GGA-PBE predicts that orthorhombic Al$_3$AsSb$_2$ in Imm2, no. 44 (-3% biaxial strain in the (001) plane) (remark: doubtful) has an orientationally averaged electronic relative permittivity ε$_r$,∞ of 11.34.